compound  system  theory  remark  result
α-cristobalite SiO2(101) with 4.9 single silanols per nm²  band of the O-H stretch of weakly hydrogen-bonded OH bonded to Si (the higher in wavenumber of 2 such; 2 modes per cell) at the reacting site before the step O-H* + Ru(EtCp)(dmpd) → O-Ru(EtCp)* + Hdmpd (dmpd = 2,4-dimethylpentadienyl), 1.6 nm² cell  r2SCAN+rVV10  not checked against measurements  IIR per cell (E ⊥ surface) 8.9 km/mol
Si(100)-2×1 saturated with one NH2 and one H per dimer (NH2 groups aligned on one side of the row)  band of the symmetric Si-N stretch of NH bonded to two Si (mixed with the rock of CH3 bonded to Si; Si-C stretch of CH3 bonded to Si; one mode per cell) at the reacting site after the step N-H* + SiMe3(NMe2) → N-SiMe3* + HNMe2, 1.2 nm² surface cell  DFT (PBEsol)  not checked against measurements; the product may have lower forms; rough, from few k-points  IR band intensity per simulation cell (sum over both field directions parallel to the surface) 7.8 km/mol
adsorbate-free hexagonal La2O3(0001)  band of the antisymmetric La-O stretch of O bonded to Hf and three La (one mode per cell) at the reacting site after the step HfCl4 → HfCl3* + Cl*, 1.2 nm² surface cell  DFT (PBEsol)  not checked against measurements; other bonds also changed, which the equation doesn't show; the product may have lower forms; less sure, as it couples to atoms that were held  IIR per cell (E ⊥ surface) 9.7 km/mol
bare ruthenium (0001) substrate  band of the Ti-N stretch of N bonded to two C and Ti (one mode per cell) at the reacting site after the step Ti(NMe2)4 → Ti(NMe2)3* + NMe2*, 1.0 nm² surface cell  rev-vdW-DF2  not checked against measurements; the product may have lower forms  IIR per cell (E ⊥ surface) 11 km/mol
bare molybdenum (110) substrate  band of the In-C stretch of CH3 bonded to In (one mode per cell) at the reacting site after the step InMe3 → InMe2* + Me*, 1.1 nm² surface cell  DFT (PBEsol)  not checked against measurements; the product may have lower forms  IIR per cell (E ⊥ surface) 9.6 km/mol
β-Si3N4(0001) with 6.0 NH2/nm² and 6.0 NH/nm²  band of the antisymmetric Si-N stretch of NH bonded to two Si (one mode per cell) at the reacting site before the step Mo(CO)6 → Mo(CO)5* + CO, 1.5 nm² surface cell  rev-vdW-DF2  not checked against measurements; less sure, as it couples to atoms that were held  IIR per cell (E ⊥ surface) 3.5 km/mol
amorphous InGaZnO4 with a surface OH density of 6.9 nm⁻²  band of the bend of NH bonded to C and Si (the lower in wavenumber of 2 such; one mode per cell) at the reacting site before the step O-H* + O-SiH2(NHtBu)* → (O)2SiH2* + tBuNH2 (earlier: SiH2(NHtBu)2 binds at O-H and loses NHtBu as tBuNH2), 1.2 nm² surface cell  rev-vdW-DF2  not checked against measurements; one small patch, and a learned potential made the glass  IIR per cell (E ⊥ surface) 0.8 km/mol
hydroxylated monoclinic HfO2(-111), with 2.3 terminal OH and 2.3 bridging OH per nm²  band of the W-F stretch of F bonded to Hf and W (mixed with the Hf-F stretch of F bonded to Hf and W; skeletal bend at W bonded to five F and two O; one mode per cell) at the reacting site after the step O-H* + WF6 → O-WF5* + HF, 1.3 nm² cell  rev-vdW-DF2  not checked against measurements; other bonds also changed, which the equation doesn't show; the product may have lower forms  IIR per cell (E ⊥ surface) 2.3 km/mol
bare rhodium (111) substrate  band of the antisymmetric C-H stretch of CH3 bonded to two Rh (one mode per cell) at the reacting site after the step OMe* → O* + CH3* (earlier: OMe is adsorbed alone), 1.0 nm² surface cell  rev-vdW-DF2  not checked against measurements; the product may have lower forms  IIR per cell (E ⊥ surface) 0.0 km/mol